β-Si3N4 (P63/m), Ag on Si's site, charge 0, spin 3/2, about Cs symmetry, nucleus: N with 2 Si at 1.73 Å and 1 Ag at 1.97 Å, with the most spin by HSE06 → smallest-magnitude principal value of the ¹⁴N hyperfine tensor 3.95 MHz, intermediate-magnitude principal value of the ¹⁴N hyperfine tensor 22.4 MHz, largest-magnitude principal value of the ¹⁴N hyperfine tensor 26.1 MHz, core-polarization contribution to the ¹⁴N isotropic hyperfine coupling constant -13.4 MHz
AlN, complex formed by Al-site Zn and Al-site Ti (ZnAl–TiAl), charge +1, spin 1/2, about Cs symmetry, nucleus: N with 3 Al at 1.90 to 1.91 Å and 1 Zn at 2.21 Å, with the most spin by HSE06 → smallest-magnitude principal value of the ¹⁴N hyperfine tensor -12.2 MHz, intermediate-magnitude principal value of the ¹⁴N hyperfine tensor -12.2 MHz, largest-magnitude principal value of the ¹⁴N hyperfine tensor 75.2 MHz, core-polarization contribution to the ¹⁴N isotropic hyperfine coupling constant -29.1 MHz
alpha-Al₂O₃, complex formed by O-site N and Al-site Ga (NO–GaAl), charge 0, spin 1/2, about C1 symmetry, nucleus: N with 1 Ga at 1.89 Å and 3 Al at 1.89 to 2.03 Å, part of the defect and with the most spin by HSE06 → smallest-magnitude principal value of the ¹⁴N hyperfine tensor -17.3 MHz, intermediate-magnitude principal value of the ¹⁴N hyperfine tensor -17.7 MHz, largest-magnitude principal value of the ¹⁴N hyperfine tensor 97.8 MHz, core-polarization contribution to the ¹⁴N isotropic hyperfine coupling constant -37.7 MHz
cubic BN, B-site Ti (TiB), charge 0, spin 1/2, about D2d symmetry, nucleus: N with 3 B at 1.52 to 1.53 Å and 1 Ti at 1.85 Å, 1.85 Å from the atom with the most spin, mean of 4 alike by HSE06 → smallest-magnitude principal value of the ¹⁴N hyperfine tensor -2.46 MHz, intermediate-magnitude principal value of the ¹⁴N hyperfine tensor -3.85 MHz, largest-magnitude principal value of the ¹⁴N hyperfine tensor -4.25 MHz, core-polarization contribution to the ¹⁴N isotropic hyperfine coupling constant 0.48 MHz
wurtzite GaN (P63mc), Be on Ga's site, charge 0, spin 1/2, about C3v symmetry, nucleus: N with 4 Ga at 1.95 Å, 2.99 Å from the atom with the most spin, mean of 3 alike by HSE06 → smallest-magnitude principal value of the ¹⁴N hyperfine tensor 1.56 MHz, intermediate-magnitude principal value of the ¹⁴N hyperfine tensor 1.60 MHz, largest-magnitude principal value of the ¹⁴N hyperfine tensor 9.07 MHz, core-polarization contribution to the ¹⁴N isotropic hyperfine coupling constant -2.40 MHz